{"formula": "NiGeP₃", "sg": "Cc", "xc": "r2SCAN", "permittivity at 633 nm (ε1)": 10, "permittivity at 633 nm (ε2)": 16}
{"formula": "BaAu2Te2S6", "sg": "P-1", "xc": "r2SCAN+rVV10", "gap slope with pressure [meV/GPa]": -461, "computed gap slope with log volume [eV]": 2.96, "computed least direct gap slope with log volume [eV]": 3.65, "hydrostatic bulk modulus [GPa]": 6.4}
{"formula": "Al₁₂PdMg₁₆", "sg": "Cm", "xc": "r2SCAN", "plasma frequency [eV]": 3.97, "rms Fermi velocity [×10⁵ m/s]": 6.02, "resistivity times mean free path [×10⁻¹⁶ Ω m²]": 20.1, "lowest plasma frequency [eV]": 3.91, "highest plasma frequency [eV]": 4.02, "resistivity times mean free path along best axis [×10⁻¹⁶ Ω m²]": 19.4}
{"formula": "InSc₂Y", "sg": "I4̄m2", "xc": "r2SCAN", "energy of formation [eV/atom]": -0.30}
{"formula": "SnY₃N", "sg": "Pm3̄m", "xc": "r2SCAN", "electrons per atom (filled shells, N 2p)": 4.1, "band centre from the Fermi level (filled shells, N 2p) [eV]": -4.23}
{"formula": "Ta6NbRu2", "sg": "C2/m", "xc": "r2SCAN", "colour CIELAB (L*)": 82, "colour CIELAB (a*)": -1, "colour CIELAB (b*)": 2, "colour CIELAB (C*)": 2}
{"formula": "Nb6Al7", "sg": "R-3m", "xc": "r2SCAN", "remark": "metallic, and in good metals electrons carry most of the heat", "bulk over shear modulus": 1.61, "longitudinal sound speed [km/s]": 7.00, "transverse sound speed [km/s]": 4.08, "mean sound speed [km/s]": 4.53, "Debye temperature [K]": 532, "minimum lattice thermal conductivity [W/(m K)]": 1.3}
{"formula": "Hg4Te3Se", "sg": "Pmn21", "xc": "r2SCAN+rVV10", "mean Bader basin volume (Hg) [Å³]": 29.2, "mean Bader basin volume (Te) [Å³]": 39.2, "mean Bader basin volume (Se) [Å³]": 31.4}
{"formula": "Y3Zn3Al", "sg": "C2/m", "xc": "r2SCAN", "volume [Å³/atom]": 22.3}
{"formula": "SnGe₃Br₈", "sg": "R3̄m", "xc": "r2SCAN+rVV10", "electron density of states mass [m_e]": 0.53, "effective density of conduction states at 300 K [per cm³]": 9.7e+18, "distance to the next conduction band [eV]": 0.85, "hole mass [m_e]": 2.3, "hole density of states mass [m_e]": 7.5, "effective density of valence states at 300 K [per cm³]": 5.2e+20}
{"formula": "iron arsenide sulfide (FeAsS)", "sg": "Pmn2₁", "xc": "r2SCAN", "states at the Fermi level per eV per atom of its element (Fe 3d)": 0.13, "states at the Fermi level per eV per atom of its element (As 4s)": 0.00, "states at the Fermi level per eV per atom of its element (As 4p)": 0.044, "states at the Fermi level per eV per atom of its element (S 3p)": 0.080}
{"formula": "AgCuMgLa", "sg": "F4̄3m", "xc": "r2SCAN", "permittivity at 633 nm (ε1)": -8.5, "permittivity at 633 nm (ε2)": 16}
{"formula": "Sn₄AuPd", "sg": "P4/mmm", "xc": "r2SCAN", "reflectance (450 nm) [%]": 60, "reflectance (550 nm) [%]": 71, "reflectance (633 nm) [%]": 77, "reflectance (650 nm) [%]": 77}
{"formula": "Cs2CaPu3O12", "sg": "P-1", "xc": "r2SCAN", "electron mass (at 22° from the normal to the bc plane) [m_e]": 2.6, "electron mass (at 6° from [01−1]) [m_e]": 8.4}
{"formula": "LaNI", "sg": "C2/m", "xc": "r2SCAN+rVV10 shifted to the HSE06 gap", "refractive index at long wavelengths": 2.51, "electronic permittivity": 6.30, "refractive index at 589 nm": 2.74, "birefringence at long wavelengths": 0.228, "birefringence at 589 nm": 0.386, "onset of direct absorption at 1 per μm [eV]": 1.77}
{"formula": "LaAu3Al", "sg": "P63/mmc", "xc": "r2SCAN", "nearest neighbours (Au–Al) [Å]": 2.60, "nearest neighbours (La–Au) [Å]": 3.26}